compound & system & functional & remark & result \\
\hline
hydrogenated amorphous silicon carbon nitride (SiCN:H) with 39 at.% H (model composition Si$_{36}$N$_{22}$C$_{28}$H$_{54}$) & one CO molecule & PBE0-D3(BJ) on r2SCAN+rVV10 geometries & not checked against measurements; the glass is a bond-switching model; for the intact gas, which may also react with the glass; in some cells the gas only turns or shifts at the saddle & energy barrier for permeation from the gas phase to the highest saddle point on the most favourable path through the glass, median across 5 simulation cells 0.31 eV; activation energy for diffusion, from the most stable site to the top of the easiest path through the glass (median of 5 cells) 0.50 eV \\
Σ3 (112) symmetric tilt grain boundary about the [1$\bar{1}$0] axis in CsCl-type NiAl, with an interstitial O & solute coverage 1.24 atoms/nm² & r2SCAN + Landauer transport & this method missed its lab check on pure metals' clean boundaries & Δγ$_{GB}$ (specific resistance change from the clean GB) 0.128 fΩ m²; resistance-area product 0.419 fΩ m²; average electron reflection coefficient 30.5 %; Landauer G/A 0.7279 ×10¹⁵ S/m² \\